DFT results

substitutional F on the N site near the interface of Al₂O₃ on GaN(0001), distance from interface 1 0.4 Å, within GaN, (0001) Ga-face in contact with Al₂O₃ by r2SCAN meta-GGA (remark: one site in one model; shallow levels aren't counted; includes a wider rearrangement of the stack) → equilibrium charge state with EF = E_VBM of GaN 2 e, most stable defect charge when the Fermi energy is at the bottom of the GaN conduction band 0.00 e
MgZn7Se8 (space group F-43m), Si on Se's site, an ordered alloy, on the 16e site with 4 Zn neighbours at a mean 2.47 Å by HSE06 hybrid DFT (remark: a further charge may be stable) → most positive thermodynamically stable charge state 4 e, lowest value of q among the stable charge states -2 e